Within ωB97M-V//ωB97X-D3(BJ), the RhI⁺ + I dissociation channel of the isolated, rearranged RhI2⁺ ion (remark: not checked against measurements; includes a large, rough spin-orbit shift; a ground state's spin is unsure) is found to have an energy of dissociation at 0 K of 1.44 eV. the gas-phase dissociation HfCp2Br⁻ → HfCpBr⁻ + Cp was studied in ωB97M-V//ωB97X-D3(BJ) (remark: not checked against measurements), where its energy of dissociation at 0 K equals 4.36 eV.